DFT results

Task: estimate the r2SCAN result for barium zincate (BaZnO₂) (P3₁21).
Answer: magnetic moment 0.00 μ_B/atom

Q: What does r2SCAN give for InNbO₃ (Fd-3m)?
A: The magnetic moment is 0.00 μ_B/atom.

Q: What does r2SCAN give for Mn3FeP4 (Pm)?
A: The magnetic moment is 0.00 μ_B/atom.

Task: estimate the r2SCAN result for NdNiGe₃ (Cmmm) (remark: 4f moments left out).
Answer: magnetic moment 0.00 μ_B/atom